According to PBEsol on HSE06 geometries, Cu on Zr's site in monoclinic ZrO2 (P21/c) (charge 0, spin 1/2, about C1 symmetry, nucleus: Zr with 7 O at 2.08 to 2.18 Å, 2.08 Å from the atom with the most spin) (remark: hardly checked against measurements for such a metal; the isotropic part is numerically unsure by about 3 MHz; the isotropic part lacks core polarization) has a ⁹¹Zr isotropic hyperfine coupling constant of 11.2 MHz.
According to PBEsol on HSE06 geometries, F on O's site next to a vacancy of O in HfZrO4 (Pc) (polar orthorhombic phase, Hf and Zr in alternate (001) planes, charge 0, spin 1/2, on the O site with 2 Hf and 1 Zr at a mean 2.11 Å and the O site with 2 Hf and 2 Zr at a mean 2.19 Å, about C1 symmetry, nucleus: Zr with 6 O at 2.07 to 2.25 Å, with the most spin) (remark: hardly checked against measurements for such a metal; much of the isotropic part may be the PAW potential's error; the isotropic part is numerically unsure by about 3 MHz; the orbital term is left out, and may be large; the isotropic part lacks core polarization) has a ⁹¹Zr isotropic hyperfine coupling constant of 17.1 MHz.